Ca4PdPtAu2P4 (space group Imm2) by r²SCAN+SOC (remark: doubtful) → DOS within ~0.4 eV of E_F 0.258 states/eV per atom
Sc3SiO (space group Pm-3m) by DFT (PBEsol) → DOS within ~0.4 eV of E_F 0.851 states/eV per atom, highest phonon frequency at q = 0 for the cell used in the calculation 543.0 cm^-1
HfSn4Se9Te (space group P3m1), in the HfPt4Se9Te lattice by rVV10 → DOS within ~0.4 eV of E_F 0.230 states/eV per atom
TaTi2C3 (space group P4/nmm) by DFT (LDA) → DOS within ~0.4 eV of E_F 0.250 states/eV per atom
ordered Hf0.5Zr0.5V5 (space group C2/m), (001) plane strained biaxially by -0.8% by r²SCAN+SOC → DOS within ~0.4 eV of E_F 1.564 states/eV per atom
Nb3Pd (space group Pm-3n) by TPSS → DOS within ~0.4 eV of E_F 1.136 states/eV per atom
CoTeO (space group P4/nmm) by DFT (PBEsol) (remark: doubtful: the run may have ended in a false, metastable or unconverged electronic or spin state) → DOS within ~0.4 eV of E_F 1.016 states/eV per atom, spin polarization ratio near the Fermi energy -42.31 %, highest phonon frequency at q = 0 for the cell used in the calculation 427.1 cm^-1, largest local spin magnetic moment μ_spin 1.702 μ_B
RuGe2 (space group I4/mcm) by DFT (r2SCAN) → DOS within ~0.4 eV of E_F 0.494 states/eV per atom, highest phonon frequency at q = 0 for the cell used in the calculation 279.7 cm^-1, direction-averaged Drude plasma frequency 5.979 eV, in-plane Drude plasma frequency 6.151 eV, Drude ħω_p (c-axis component) 5.619 eV, ρ × λ (directional average) 9.955 10⁻¹⁶ Ω m²
Au3C (space group R-3m) by DFT (LDA) → DOS within ~0.4 eV of E_F 0.453 states/eV per atom
V3CuAg (space group Cmcm) by N12 → DOS within ~0.4 eV of E_F 0.875 states/eV per atom, V3Ag2–V3Cu2 mixing energy (I4/mmm endmembers as reference) 50.38 meV atom⁻¹
TaTiRh4Al6 (space group I4/mmm) by hybrid DFT (HSE06) → DOS within ~0.4 eV of E_F 0.258 states/eV per atom, highest phonon frequency at q = 0 for the cell used in the calculation 406.2 cm^-1
SrRhSn (space group P4/nmm) by MS0 → DOS within ~0.4 eV of E_F 0.714 states/eV per atom
HfTiNbN3 (space group I4mm) by DFT (r2SCAN) → DOS within ~0.4 eV of E_F 0.384 states/eV per atom, highest phonon frequency at q = 0 for the cell used in the calculation 649.4 cm^-1
Sc2BiTe (space group C2/m) by optPBE-vdW → DOS within ~0.4 eV of E_F 0.664 states/eV per atom
Ag4Cu4BiSb3 (space group P-43m) by r²SCAN+rVV10 → DOS within ~0.4 eV of E_F 0.360 states/eV per atom
Y6AsPS4 (space group C2/m) by hybrid DFT (HSE06) → DOS within ~0.4 eV of E_F 0.319 states/eV per atom, Y3AsS2–Y3PS2 mixing energy (P-3m1 endmembers as reference) 0.826 meV atom⁻¹
Pt5Se6Te4 (space group P3m1), +2.25% uniaxial strain along [11-20] by HSEsol → DOS within ~0.4 eV of E_F 0.255 states/eV per atom
PdAu2Ga (space group Fmmm) by DFT (PBEsol) → DOS within ~0.4 eV of E_F 0.327 states/eV per atom, G_VRH 28.88 GPa, Hill-averaged Young's modulus 81.69 GPa, Poisson's ratio ν_H in the Hill approximation 0.414, longitudinal sound speed in the polycrystalline material 3.640 km/s, polycrystalline transverse sound velocity 1.392 km/s
Ta2Si (space group P-3m1) by hybrid DFT (HSE06) → DOS within ~0.4 eV of E_F 0.320 states/eV per atom, highest phonon frequency at q = 0 for the cell used in the calculation 439.5 cm^-1
ordered CoSn1.5Ge0.5 (space group Pn-3m) by DFT (PBEsol) → DOS within ~0.4 eV of E_F 0.637 states/eV per atom, highest phonon frequency at q = 0 for the cell used in the calculation 230.6 cm^-1, CoSn2–CoGe2 mixing energy (Fm-3m endmembers as reference) 47.27 meV atom⁻¹
Sc2ZrPdPt2 (space group C2/c), +2% biaxial strain in the (001) plane by DFT (r2SCAN) → DOS within ~0.4 eV of E_F 0.483 states/eV per atom, ΔE vs. the undeformed cell 10.70 meV atom⁻¹, average in-plane stress (σ_xx + σ_yy)/2 (tensile > 0) 4.502 GPa
CuPtCd4 (space group P4/mmm) by hybrid DFT (HSE06) → DOS within ~0.4 eV of E_F 0.350 states/eV per atom, highest phonon frequency at q = 0 for the cell used in the calculation 156.6 cm^-1
CaYTeSe (space group Cm) by DFT (r2SCAN) → DOS within ~0.4 eV of E_F 0.397 states/eV per atom
CdTa3B8 (space group P6/mmm) by r²SCAN-L (remark: doubtful: it relaxed to a cell whose proportions differ from the given one's by over 8%) → DOS within ~0.4 eV of E_F 0.258 states/eV per atom
WAlO4 (space group P21/c) by SCAN → DOS within ~0.4 eV of E_F 0.458 states/eV per atom
CdTiRuIr (space group Imm2) by DFT (r2SCAN) → DOS within ~0.4 eV of E_F 0.800 states/eV per atom, highest phonon frequency at q = 0 for the cell used in the calculation 226.7 cm^-1
Ba3FeNb2O9 (space group P-3m1) by AM05+SOC → DOS within ~0.4 eV of E_F 0.345 states/eV per atom, largest local spin magnetic moment μ_spin 1.114 μ_B, magnitude of the largest atomic orbital magnetic moment 0.064 μ_B
Ru4Ni2Al5Ga (space group I4/mmm) by DFT (r2SCAN) → DOS within ~0.4 eV of E_F 0.544 states/eV per atom, G_VRH 112.3 GPa, Hill-averaged Young's modulus 284.4 GPa, Ru2NiAl3–Ru2NiGa3 mixing energy (P4/mmm endmembers as reference) 2.369 meV atom⁻¹, Poisson's ratio ν_H in the Hill approximation 0.266, longitudinal sound speed in the polycrystalline material 6.711 km/s
In2B4As3Bi3 (space group P3m1), in the In2B4As3Sb3 lattice by DFT (LDA) → DOS within ~0.4 eV of E_F 0.117 states/eV per atom
Cd3Al3Sb3SO2 (space group Cm) by r²SCAN+D3(BJ) → DOS within ~0.4 eV of E_F 0.113 states/eV per atom
ZrTe2S (space group P21/m) by HSE12s → DOS within ~0.4 eV of E_F 0.133 states/eV per atom
BaLaAu2Sn2 (space group C2/m) by hybrid DFT (HSE06) → DOS within ~0.4 eV of E_F 0.356 states/eV per atom